HSE06 run on TaVC (space group P31m) finished: enthalpy of formation = -0.63 eV/atom
MS2 run on Al2GaInAs2Sb2 (space group P2, No. 3) finished: mean atomic volume = 27.1 Å3/atom